Simulation summary

| crystal | space group | system | functional | remark | ω_max(Γ) [1/cm] |
|---|---|---|---|---|---|
| monoclinic Mg₂ZnC₃N₆ | No. 12 | P = 16 GPa | r²SCAN | without LO-TO splitting | 2212 |
| Pt3Ag2Cu | P-3m1 | - | MACE-MPA-0 (machine-learned potential) | without LO-TO splitting | 214 |
| Ti3Co2Cu | P4/mmm | - | PET-OMat-S (machine-learned potential) | without LO-TO splitting | 278 |
| trigonal Si₅Sn | No. 156 | - | HSE | without LO-TO splitting | 502 |
| PdV | Pm-3m | - | LDA | without LO-TO splitting | 156 |
| trigonal HgMn₃SeTe₃ | No. 156 | - | PET-OMat-S (machine-learned potential) | not the ground state; without LO-TO splitting | 212 |
| PbSb2O6 | C2/m | on the lattice of PbV2O6 | GGA-PBEsol | without LO-TO splitting | 783 |
| tetragonal ScZrIn | No. 107 | - | r²SCAN | without LO-TO splitting | 227 |